Calculated properties

formula; symmetry; case; method; net magnetization [Bohr magnetons per atom]
F6MoRa; R-3m; -; r²SCANh; 0.25
B2CoFe; P21/m; P21/m ordering, 60% unlike pairs; GGA-PBEsol; 0.21
Heusler InMnPd2; -; +2% (001) biaxial strain; HSE; 1.18
CFe6Ge2; P-62m; -; DFT-LDA; 1.36
Fe4Ge4ScSr; C2/m; -; GGA-PBEsol; 0.44
CuGaMnS3; P1; udud magnetic order; HSE; 0.00
Al2CuGeO6; P-3m1; -; MS2; 0.11
Ir3MnO8; R-3m; under uniaxial strain of +2% in the [11-20] direction; rev-vdW-DF2+SOC; 0.20
FePt6Hg; P4/mmm; on the lattice of FePt6Zn; rSCAN; 0.58
FeRh6Ta; P4/mmm; -; mBEEF; 0.48
Mn7Ge; Fm-3m; -; DFT-LDA; 2.27
CrBiS2; R-3m; -; HSE; 0.00